DD-r2SCANH with spin-orbit coupling run on RbCu₂TaTe₄ (#40) finished: minimum direct energy gap less the fundamental gap with the dielectric-dependent hybrid DD-r²SCANH = 0.07 eV
DD-r2SCANH with spin-orbit coupling run on AgAl₃As₂Te₂ (#115) finished: minimum direct energy gap less the fundamental gap with the dielectric-dependent hybrid DD-r²SCANH = 0.04 eV
DD-r2SCANH with spin-orbit coupling run on beta-lithium metagallate finished: minimum direct energy gap less the fundamental gap with the dielectric-dependent hybrid DD-r²SCANH = 0.00 eV
DD-r2SCANH run on Sc₄Al₄O₁₁ (#1) finished: minimum direct energy gap less the fundamental gap with the dielectric-dependent hybrid DD-r²SCANH = 0.12 eV
DD-r2SCANH with spin-orbit coupling run on potassium tetraperoxotantalate(V) (K₃Ta(O₂)₄) (#121) finished: minimum direct energy gap less the fundamental gap with the dielectric-dependent hybrid DD-r²SCANH = 0.15 eV
DD-r2SCANH run on ErYAl₂O₆ (#26) (remark: 4f levels left out) finished: minimum direct energy gap less the fundamental gap with the dielectric-dependent hybrid DD-r²SCANH = 0.06 eV
DD-r2SCANH with spin-orbit coupling run on Ca₂ZrO₄ (#55) finished: minimum direct energy gap less the fundamental gap with the dielectric-dependent hybrid DD-r²SCANH = 0.00 eV
DD-r2SCANH run on magnesium metaborate (MgB₂O₄) (#60) finished: minimum direct energy gap less the fundamental gap with the dielectric-dependent hybrid DD-r²SCANH = 0.30 eV
DD-r2SCANH with spin-orbit coupling run on La₃GaSe₆ (#36) finished: minimum direct energy gap less the fundamental gap with the dielectric-dependent hybrid DD-r²SCANH = 0.01 eV
DD-r2SCANH with spin-orbit coupling run on molybdenum(VI) fluoride (MoF₆) (#62) finished: minimum direct energy gap less the fundamental gap with the dielectric-dependent hybrid DD-r²SCANH = 0.00 eV
DD-r2SCANH with spin-orbit coupling run on Ca₂Pd₃O₈ (#12) finished: minimum direct energy gap less the fundamental gap with the dielectric-dependent hybrid DD-r²SCANH = 0.13 eV
DD-r2SCANH with spin-orbit coupling run on CuAl₃As₂Se₂ (#115) finished: minimum direct energy gap less the fundamental gap with the dielectric-dependent hybrid DD-r²SCANH = 0.00 eV